## Ba₂SrNiO₄ (space group C2/c)
PBEsol results
effective mass of electrons: 2.63 mₑ

## Ba₂Cd₃Ag (space group R3̄m)
PBEsol results
DOS near E_F (about ±0.2 eV): 0.880 states/eV per atom
arithmetic mean of the Voigt and Reuss shear moduli: 12.77 GPa
VRH Young's modulus: 34.35 GPa
elastic stiffness coefficient c11: 50.00 GPa
elastic stiffness coefficient c12: 28.96 GPa
elastic stiffness coefficient c13: 30.04 GPa

## WNi₂Pt₂ (space group C2/m)
HSE06 results
DOS near E_F (about ±0.4 eV): 0.493 states/eV per atom
largest normal-mode wavenumber at the simulation cell's Brillouin-zone center: 227.7 cm⁻¹
alloy formation enthalpy from the I4/m parent compounds WNi₄ and WPt₄: -54.24 meV per atom

## Cs2NaSbBr6 (space group Fm-3m)
HSE06 results
calculated VBM–CBM gap: 3.20 eV

## ScAlN2 (space group P-4m2), -1% biaxial strain in the (110) plane
AM05 results
elastic strain energy: 1.342 meV per atom
average of the two in-plane principal stresses (tension taken as positive): -1.667 GPa

## LaZnAuAg (space group R3m)
LDA results
E_form: -0.41 eV/atom

## Sr₄Zn (space group I4/m)
PBEsol results
remark: without LO-TO splitting
highest Γ-point phonon frequency: 112 cm⁻¹

## gallium tantalate (GaTaO₄) (space group Cmmm), +3% uniaxial deformation along [010], cell otherwise fixed
DD-RSH-CAM results
calculated smallest direct gap: 4.664 eV

## Pt₃In₂Te₂ (space group R3̄m)
SevenNet-0 (machine-learned potential) results
arithmetic mean of the Voigt and Reuss shear moduli: 13.34 GPa
VRH Young's modulus: 37.39 GPa
elastic stiffness coefficient c11: 104.7 GPa
elastic stiffness coefficient c12: 79.87 GPa
elastic stiffness coefficient c13: 45.23 GPa
elastic stiffness coefficient c33: 63.68 GPa

## Mg₂Pd₃Ga (space group P3̄m1)
PET-OMat-S (machine-learned potential) results
elastic stiffness coefficient c11: 167.7 GPa
elastic stiffness coefficient c12: 92.55 GPa
elastic stiffness coefficient c13: 69.25 GPa
elastic stiffness coefficient c33: 188.1 GPa
elastic stiffness coefficient c44: 17.54 GPa

## Mg2Pd3Zn (space group P4/mmm)
HSE12 results
softest optical mode frequency at q = 0 (negative if unstable): 80.60 cm⁻¹

## CeCuSeTe (space group R3̄m)
LDA results
DOS near E_F (about ±0.2 eV): 2.868 states/eV per atom
spin polarisation of the electronic states near the Fermi level: 90.43 %
highest spin moment of any atom: 0.825 μ_B

## HgSbP (space group P3m1)
rVV10 results
E_form: 0.11 eV/atom

## Ge₆SSe₄Te (space group P3m1)
r2SCAN results
remark: doubtful: it relaxed to a cell whose proportions differ from the given one's by over 8%; without LO-TO splitting
highest Γ-point phonon frequency: 257 cm⁻¹

## GaSb₄As₅ (space group Cm)
LDA results
E_form: 0.09 eV/atom

## Mg2ZnIn (space group Cmmm)
PET-OMat-S (machine-learned potential) results
remark: without LO-TO splitting
highest Γ-point phonon frequency: 258 cm⁻¹